When NaLi₂Bi₃S₆ in #12 (biaxially strained by -1.5% in the (010) plane) is calculated with PBE+D4, the V/N is 21.5 A^3/atom.

We ran WC on platinum diantimonide in #157 (at the lattice parameters of PtBi₂) and found that its near-Fermi-level density of states (DOS, window half-width ≈ 0.4 eV) is 0.438 states/eV per atom.

We ran optB88-vdW on graphite (C) in P63/mmc (-1% biaxial strain in the (0001) plane) and found that its E(ε) − E(0) is 6.719 meV per atom and its average in-plane stress (tensile positive) is -12.67 GPa.

When Zn₆SeS₂Te₃ in #157 (biaxially strained by -0.8% in the (0001) plane) is calculated with PBEsol, the strain along the (0001) plane normal is 0.466 %.